Compound; Symmetry; Theory; Remark; Result
TiFe; Cmmm; DFT (r2SCAN); doubtful; "D(E) averaged from about 0.2 eV below to about 0.2 eV above E_F 0.533 states/eV per atom; spin polarisation of the electronic states near the Fermi level -10.68 %; maximum site-projected spin moment 2.174 μ_B"
ScV2N2; Immm; r2SCAN-L; -; D(E) averaged from about 0.2 eV below to about 0.2 eV above E_F 0.507 states/eV per atom